formula	symmetry	system	method	remark	result
Sc11Nb3O24	P1	-	r2SCAN	-	modulus of elasticity in shear 81 GPa; E-modulus 212 GPa
titanium vanadium tin silicide Ti4VSn2Si	I4/mcm	-	r2SCAN+rVV10	-	theoretical density 6.23 g cm⁻³; E_compound − E_competing phases 18 meV per atom; atomisation energy per atom 5.09 eV per atom; DOS at EF 0.71 per eV per atom
niobium ruthenium boride Nb3Ru5B2	P4/mbm	-	r2SCAN	-	total magnetic moment per atom 0.0 μB per atom
SrCa7V8O16	C2	-	r2SCAN	-	modulus of elasticity in shear 95 GPa; E-modulus 235 GPa
intermetallic Mg2Ag5Cd5	C2/m	-	r2SCAN	-	modulus of elasticity in shear 19 GPa; E-modulus 52 GPa
CNGS (CNGS)	-	-	HSE06	without LO-TO splitting	top zone-centre optical mode 1006 cm^-1
Bi10Mo3O24	C2	Cl on O's site	the study of a defect in HSE06 (with r2SCAN's lattice and size correction)	-	HSE06 donor ionization energy 1.55 eV; HSE06 defect acceptor level above the VBM 3.03 eV; distance of the deepest charge transition level from the closer band edge, calculated with HSE06 1.55 eV
scheelite-type calcium tungsten oxide	-	start: r²SCAN	GW (G0W0 from r2SCAN)	-	theoretical band gap 6.7 eV
aluminum diboride	P6/mmm	-	PBEsol	-	volume per atom 8 A^3/atom
Mg2TiIr3	Cmmm	(001) surface	r2SCAN	-	surface energy per unit area 2.1 J/m^2
Ti2AlB2	Cmmm	-	r2SCAN	-	total magnetic moment per atom 0.0 μB per atom
yttrium scandium tantalum oxide YSc15Ta16O64	C2	-	HSE06	-	theoretical SOC-corrected band gap 5.83 eV